[GGA-PBEsol] Co4Fe3Ni3 [P3m1, no. 156] (remark: doubtful): density of states within about 0.2 eV of the Fermi energy = 1.075 states/eV per atom, spin polarization near the Fermi level = -36.57 %, maximum site-projected spin moment = 1.700 μ_B
[OFR2] Ni3Fe [I4/mmm]: density of states within about 0.2 eV of the Fermi energy = 0.943 states/eV per atom, mean magnitude of the group velocity on the Fermi surface = 2.491 10⁵ m/s, spin polarization near the Fermi level = -66.67 %, maximum site-projected spin moment = 2.856 μ_B; vs experiment: Ni3Fe (Pm-3m): ordered moment 3 μB (for Fe, ordered alloy, approximate value, neutron scattering)
[OFR2] NTi3Zr3 [P1, no. 1], at a pressure of 6 GPa: density of states within about 0.2 eV of the Fermi energy = 0.948 states/eV per atom
[GGA-PBEsol] InIrMgNi [F-43m, no. 216]: density of states within about 0.2 eV of the Fermi energy = 0.478 states/eV per atom, mean magnitude of the group velocity on the Fermi surface = 5.097 10⁵ m/s
[r²SCAN] Cu2Ni [P-3m1, no. 164]: density of states within about 0.2 eV of the Fermi energy = 0.574 states/eV per atom, mean magnitude of the group velocity on the Fermi surface = 4.962 10⁵ m/s
[r²SCAN] Si6V2W [C222, no. 21]: density of states within about 0.2 eV of the Fermi energy = 0.421 states/eV per atom
[MS1] NiSi4Ti [F222, no. 22]: density of states within about 0.2 eV of the Fermi energy = 0.550 states/eV per atom
[rVV10] tin sesquiselenide [R-3m, no. 166]: density of states within about 0.2 eV of the Fermi energy = 0.472 states/eV per atom, Hill shear modulus = 7.19 GPa, Young's modulus (Voigt–Reuss–Hill average) = 20.39 GPa, stiffness matrix element C11 = 69.67 GPa, stiffness matrix element C12 = 34.50 GPa, stiffness matrix element C13 = 31.55 GPa